Q: What does PBE+D3(BJ) give for a neutral gallium monovacancy (site 5 of 8) in ordered GaSe0.875S0.125 (space group P3m1, No. 156) (supercell of 48 atoms) (remark: doubtful)?
A: The cell spin magnetic moment is 0.109 μ_B and the highest spin moment of any atom is 0.005 μ_B.

Q: What does GGA-PBEsol give for an aluminum atom occupying a silicon lattice site (site 1 of 3) in ordered Sn0.125Si0.375Ge0.5 (space group Cm, No. 8) (sublattice concentration 1/12)?
A: The substitution energy E_sub is 0.3 eV.

Task: estimate the GGA-PBE result for an antimony atom occupying a germanium lattice site (site 2 of 2) in GeSi2N4 (space group Pm, No. 6) (sublattice concentration 1/4).
Answer: cell spin magnetic moment 1 μ_B and highest spin moment of any atom 0.187 μ_B

Q: What does DFT-LDA give for the (010) surface plane of Al2B3P5 (space group Cm, No. 8) (film thickness 6.8 Å) (remark: doubtful: it includes the strain energy of another functional's geometry)?
A: The γ_surf is 1.3 J/m^2.

Q: What does GGA-PBEsol give for the (101) surface plane of BeTa2 (space group I4/mcm, No. 140) (film thickness 3.8 Å)?
A: The E_vac − E_F is 4.2 eV.

Task: estimate the GGA-PBEsol result for CuCr2Se4 (space group I41/amd, No. 141) (remark: doubtful: the average over energy may be far from the value at the Fermi level itself, and can even change the other way).
Answer: density of states within about 0.4 eV of the Fermi energy 0.346 states/eV per atom

Q: What does DFT-LDA give for a nitrogen atom occupying a boron lattice site (site 2 of 4) in ordered W0.5Mo0.5B2 (space group R3m, No. 160) (sublattice concentration 1/16)?
A: The substitution energy E_sub is 1.7 eV.

Task: estimate the revPBE result for the (100) surface plane of Mn2HgS3 (space group Imm2, No. 44) (film thickness 8.1 Å).
Answer: net magnetization 1.7 μB per atom

Q: What does GGA-PBE give for the (100) surface plane of VCoAg (space group Imm2, No. 44) (film thickness 4.4 Å) (remark: doubtful)?
A: The mean NN distance is 2.388 Å, the film thickness (nucleus to nucleus) is 3.739 Å and the minimum atomic pair distance r_min is 2.160 Å.

Task: estimate the PBE+D3(BJ) result for a neutral S-on-In antisite in InGa3Se2S2 (space group P3m1) (32-atom cell).
Answer: average outward movement of the atoms coordinating the defect site 0.145 Å and maximum host-atom displacement 0.986 Å

Task: estimate the GGA-PBEsol result for ordered Ga0.8Al0.2Sb (space group Cm, No. 8) (remark: doubtful: it relaxed to a cell whose proportions differ from the given one's by over 8%).
Answer: calculated largest gap near E_F 0.258 eV and calculated HOMO-LUMO energy gap ΔE_HL 0.258 eV
Measurements on Ga0.8Al0.2Sb (alloy, F-43m) find a band gap of 0.94 eV (300 K, cast ingot, p-type 8.6e17 to 2.8e18 cm-3, optical).

Q: What does GGA-PBE give for La4MnFe3Si4 (space group I-42m, No. 121)?
A: The net magnetization is 0.2 μB per atom.

Task: estimate the HSE06@PBE result for α-ZnCl2.
Answer: calculated band gap 5.6 eV

Q: What does r²SCAN give for the (001) surface of ThPd (space group Pnma) (11.6 Å film)?
A: The γ_surf is 1.5 J/m^2.

Q: What does r2SCAN+D3(BJ) give for a phosphorus atom occupying a tellurium lattice site (site 2 of 5) in ordered MoSe0.75Te1.25 (space group Pm, No. 6) (20% P doping)?
A: The density of states within about 0.4 eV of the Fermi energy is 0.322 states/eV per atom.

Task: estimate the RPBE result for KNaLa2Ti4O12 (space group Imm2) (remark: doubtful: it includes the strain energy of another functional's geometry).
Answer: formation enthalpy -2.8 eV atom⁻¹